At the GGA-PBE level, the (11-20) facet of rhombohedral Cd2Mn3Te5 (space group R3m) (slab thickness = 6.8 Å) (remark: not the ground state) shows a maximum site-projected spin moment of 4.554 μ_B. At the GGA-PBEsol level, rhombohedral ScGaO3 (space group R32) shows a conduction-band effective mass of 0.44 m_e. According to r²SCAN, the (010) surface of NiSi (space group Pmmn) (8.1 Å film) has a mean density of states in a window of roughly ±0.2 eV centred on E_F of 0.287 states/eV per atom. According to GGA-PBE, trigonal ordered PdTe0.25Se1.75 (space group P3m1) (remark: doubtful: it includes the strain energy of another functional's geometry) has a formation enthalpy of -0.25 eV per atom. At the PBE+D3(BJ) level, the (001) facet of cuprostibite (Cu2Sb) (slab thickness = 18.5 Å) (remark: doubtful: it includes the strain energy of another functional's geometry) shows a surface energy of 1.00 J/m2. At the MACE-MPA-0 (machine-learned potential) level, substitutional As on the Ge site (site 2 of 2) in rhombohedral CGe2Si5 (space group R3m) (1 in every 8 substituted) shows a substitution energy E_sub of -0.16 eV. At the HSE06@PBE level, the (001) facet of alpha-cristobalite SiO2 (slab thickness = 7.0 Å) shows an ionisation energy of 9.48 eV. In experiments on SiO2 (amorphous), the ionisation energy is 9.4 eV. According to r²SCAN, B2 RhAl (space group Pm-3m) has a Hill-averaged Poisson ratio of 0.280, a longitudinal wave velocity of the polycrystalline aggregate of 6.659 km/s, a shear sound speed (polycrystalline) of 3.682 km/s and a Debye temperature from elastic constants of 516.8 K.